First-principles data

When ZnCdO2 (space group P3m1) is calculated with BLYP, the minimum optical phonon frequency ω_min at the Γ point (imaginary modes negative) is 60.22 1/cm. We ran DFT-LDA on Al2GaInN4 (space group P-4m2) and found that its minimum optical phonon frequency ω_min at the Γ point (imaginary modes negative) is 119.7 1/cm. When γ′-Co3Ti is calculated with DFT (PBEsol), the minimum optical phonon frequency ω_min at the Γ point (imaginary modes negative) is 202.4 1/cm. When Ti2PbSrO6 (space group I-42m) is calculated with SevenNet-0 (machine-learned potential), the minimum optical phonon frequency ω_min at the Γ point (imaginary modes negative) is -153.8 1/cm. We ran SevenNet-l3i5 (machine-learned potential) on LiSbOTe (space group R3m) and found that its minimum optical phonon frequency ω_min at the Γ point (imaginary modes negative) is -149.2 1/cm. We ran PET-OMAD-S (machine-learned potential) on Nb2AsP (space group Imm2) (biaxially strained by +1% in the (001) plane) and found that its minimum optical phonon frequency ω_min at the Γ point (imaginary modes negative) is 147.9 1/cm. We ran DFT-LDA on In2Ga2Se3Te (space group P3m1) and found that its minimum optical phonon frequency ω_min at the Γ point (imaginary modes negative) is 19.34 1/cm. When SrHF (space group F-43m) is calculated with DFT (PBEsol), the minimum optical phonon frequency ω_min at the Γ point (imaginary modes negative) is 221.5 1/cm, the mean electronic dielectric constant ε_∞ is 2.827, the n_∞ (orientational average) is 1.681 and the double refraction (n_e − n_o) is 0.000. We ran PET-OMat-S (machine-learned potential) on Sn4CuAg11 (space group Amm2) and found that its minimum optical phonon frequency ω_min at the Γ point (imaginary modes negative) is 34.78 1/cm. We ran PET-OMAD-S (machine-learned potential) on In3GaN2As2 (space group P-4m2) and found that its minimum optical phonon frequency ω_min at the Γ point (imaginary modes negative) is 27.54 1/cm. When TiVCSn (space group P3m1) is calculated with PET-OMat-S (machine-learned potential), the minimum optical phonon frequency ω_min at the Γ point (imaginary modes negative) is 39.85 1/cm. When Ta2SrLi2O7 (space group I4/mmm) ((001) in-plane biaxial strain of +2.4%, no out-of-plane cell relaxation) is calculated with SevenNet-l3i5 (machine-learned potential), the minimum optical phonon frequency ω_min at the Γ point (imaginary modes negative) is -90.26 1/cm. When ZnMgO2 (space group R3m) (biaxially strained by +1% in the (0001) plane) is calculated with MACE-MPA-0 (machine-learned potential), the minimum optical phonon frequency ω_min at the Γ point (imaginary modes negative) is 119.6 1/cm. We ran DFT (PBEsol) on HfSrO3 (space group Imma) (uniaxial strain ε = +1% along [100]) and found that its minimum optical phonon frequency ω_min at the Γ point (imaginary modes negative) is 64.41 1/cm, its mean electronic dielectric constant ε_∞ is 4.433 and its n_∞ (orientational average) is 2.105. We ran DFT (PBEsol) on rhombohedral Sb (space group R-3m) (uniaxially strained by +2% along [11-20], zero transverse strain) and found that its minimum optical phonon frequency ω_min at the Γ point (imaginary modes negative) is 82.86 1/cm. We ran PET-OMat-S (machine-learned potential) on Sn4PbSe5 (space group I4/mmm) and found that its minimum optical phonon frequency ω_min at the Γ point (imaginary modes negative) is -41.70 1/cm.